Simulation summary

[DFT (PBEsol)] Hf3Ta4NbC8 in P2/m, #10, Si_C (next to 3 Hf, 1 Nb and 2 Ta), 1 in every 16 substituted: energy of substitution = 3.68 eV
[r2SCAN meta-GGA] NaAu3TiTe4 in P-43m, #215, Se_Te, 1 in every 16 substituted: energy of substitution = -0.36 eV
[SevenNet-l3i5 (machine-learned potential)] Ca2AlO4 in I4/mmm, Zn substituting for Al, 1 in 5: energy of substitution = 6.24 eV
[DFT-LDA] Zr5AlSn3 in P63/mcm, #193, Pb_Al, 1 in every 4 substituted (remark: doubtful: it includes the strain energy of another functional's geometry): energy of substitution = 0.60 eV